First-principles data

* amorphous Ga-Zn oxide (Ga:Zn = 1:5), Zn atom (neighbours O at 1.93, 1.95 and 1.98 Å; H at 1.67 Å; nearest metal Zn at 2.55 Å; 1.67 Å from the defect) at an O vacancy holding one H (charge +1; as H on metal; the missing O was bonded to 5 Zn; nearest metals Zn at 2.1 Å, Zn at 2.1 Å, Zn at 2.4 Å, Zn at 2.4 Å and Zn at 2.8 Å): HSE06 ΔSCF on r2SCAN geometries (remark: not checked against measurements; a learned potential made the glass; without the cell's charged background, about 0.2 eV higher per unit of positive charge) ΔBE(Zn 2p) relative to the Zn mean in the defect-free film 0.52 eV
* amorphous ternary oxide containing indium and zinc in a mole ratio of 1 to 2, Zn atom (neighbours O at 1.95, 2.03, 2.03 and 2.09 Å; nearest metal Zn at 2.86 Å; 3.27 Å from the defect) at an O vacancy (charge +2; the missing O was bonded to 1 In and 3 Zn; nearest metals Zn at 1.6 Å, Zn at 2.2 Å, Zn at 2.2 Å, In at 3.2 Å and In at 3.3 Å): r2SCAN ΔSCF (remark: not checked against measurements; a learned potential made the glass; includes a lasting rearrangement of the glass; without the cell's charged background, about 0.2 eV higher per unit of positive charge) ΔBE(Zn 2p) relative to the Zn mean in the defect-free film 0.35 eV
* amorphous ternary oxide containing gallium and zinc in a mole ratio of 1 to 2, Zn atom (neighbours O at 1.89, 1.92, 2.04 and 2.06 Å; nearest metal Zn at 2.51 Å; 1.93 Å from the defect) at an O vacancy (charge +2; the missing O was bonded to 1 Ga and 2 Zn; nearest metals Zn at 1.9 Å, Ga at 2.2 Å, Zn at 2.6 Å, Ga at 3.2 Å and Ga at 3.9 Å): HSE06 ΔSCF on r2SCAN geometries (remark: not checked against measurements; a learned potential made the glass; includes a lasting rearrangement of the glass; without the cell's charged background, about 0.2 eV higher per unit of positive charge) ΔBE(Zn 2p) relative to the Zn mean in the defect-free film 0.59 eV
* amorphous ternary oxide containing indium and zinc in a mole ratio of 1 to 3, Zn atom (neighbours O at 1.96, 2.08, 2.09 and 2.22 Å; H at 1.88 Å; nearest metal Zn at 2.96 Å; 1.88 Å from the defect) at an O vacancy holding one H (charge +1; as H on metal; the missing O was bonded to 4 Zn; nearest metals Zn at 1.9 Å, Zn at 2.0 Å, Zn at 2.0 Å, Zn at 3.0 Å and Zn at 3.5 Å): r2SCAN ΔSCF (remark: not checked against measurements; a learned potential made the glass; without the cell's charged background, about 0.2 eV higher per unit of positive charge) ΔBE(Zn 2p) relative to the Zn mean in the defect-free film 0.26 eV
* amorphous oxide with a metal composition of In:Ga:Zn = 2:1:3, Zn atom (neighbours O at 1.97, 2.02 and 2.04 Å; H at 1.70 Å; nearest metal Zn at 2.99 Å; 1.7 Å from the defect) at two interstitial H from a split H2 (charge 0; as one H on metal and a hydroxyl; the metals nearest to either H are Zn at 1.7 Å, Zn at 1.8 Å, Zn at 2.2 Å, In at 2.6 Å and In at 2.8 Å): r2SCAN ΔSCF (remark: not checked against measurements; a learned potential made the glass) ΔBE(Zn 2p) relative to the Zn mean in the defect-free film 0.17 eV
* amorphous oxide with a metal composition of In:Ga:Zn = 1:1:4, Zn atom (neighbours O at 1.98, 1.98 and 1.99 Å; H at 1.59 Å; nearest metal Zn at 2.95 Å; 1.59 Å from the defect) at an O vacancy holding one H (charge -1; as H on metal; the missing O was bonded to 1 Ga and 2 Zn; nearest metals Zn at 1.4 Å, Ga at 1.8 Å, Zn at 2.0 Å, Zn at 3.4 Å and In at 3.6 Å): r2SCAN ΔSCF (remark: not checked against measurements; a learned potential made the glass; it may ionize in a larger cell; metals trap two of the electrons, and in HSE06 such forms are almost never as stable as charge +1; without the cell's charged background, about 0.2 eV higher per unit of positive charge) ΔBE(Zn 2p) relative to the Zn mean in the defect-free film -0.47 eV
* low-density a-InGaZnO4 model with ρ = 4.75 g·cm⁻³, Zn atom (with a share of the trapped electrons; neighbours O at 1.97, 2.06 and 2.10 Å; nearest metal Ga at 2.45 Å; 2.72 Å from the defect) at interstitial H (charge -1; as a hydroxyl; nearest metals Zn at 2.6 Å, Zn at 2.7 Å, In at 3.0 Å, Ga at 3.5 Å and In at 3.8 Å): HSE06 ΔSCF on r2SCAN geometries (remark: not checked against measurements; a learned potential made the glass; the structure isn't a minimum in HSE06; metals trap two of the electrons, and in HSE06 such forms are almost never as stable as charge +1; includes a lasting rearrangement of the glass; without the cell's charged background, about 0.2 eV higher per unit of positive charge) ΔBE(Zn 2p) relative to the Zn mean in the defect-free film -0.11 eV
* amorphous ternary oxide containing gallium and zinc in a mole ratio of 2 to 1, Zn atom (with a share of the trapped electrons; neighbours O at 2.02 and 2.14 Å; H at 1.75 Å; nearest metal Ga at 2.42 Å; 1.16 Å from the defect) at an O vacancy with one H 2.3 Å away (charge -1; as H on metal; the missing O was bonded to 2 Ga and 1 Zn; the metals nearest to the vacant site are Zn at 1.2 Å, Ga at 1.7 Å, Ga at 2.5 Å, Ga at 3.0 Å and Ga at 3.1 Å): LAK ΔSCF on r2SCAN geometries (remark: not checked against measurements; a learned potential made the glass; metals trap two of the electrons; without the cell's charged background, about 0.2 eV higher per unit of positive charge) ΔBE(Zn 2p) relative to the Zn mean in the defect-free film 0.30 eV
* amorphous oxide with a metal composition of In:Ga:Zn = 4:1:1, Zn atom (neighbours O at 1.95, 1.96, 1.97 and 2.00 Å; nearest metal In at 3.02 Å; 2.5 Å from the defect) at interstitial H (charge +1; as a hydroxyl; nearest metals Zn at 2.5 Å, In at 2.6 Å, In at 2.6 Å, In at 3.3 Å and Zn at 3.4 Å): r2SCAN ΔSCF (remark: not checked against measurements; a learned potential made the glass; without the cell's charged background, about 0.2 eV higher per unit of positive charge) ΔBE(Zn 2p) relative to the Zn mean in the defect-free film -0.25 eV
* SiO2 on InGaZnO4 (both amorphous, model 2), Zn atom (bonded to 3 O at 1.89 to 1.97 Å and 1 F at 2.14 Å; bonded to the added F; 4.2 Å into the amorphous InGaZnO4 from the interface) at an O vacancy with added F (charge +1; 3.5 Å into the amorphous InGaZnO4 from the interface) in a stack: HSE06 ΔSCF (remark: atoms' shifts narrowly missed their lab check; one small model of the interface) core-level shift (CLS) of Zn 2p from its mean binding energy inside the pristine (defect-free) amorphous InGaZnO4 0.96 eV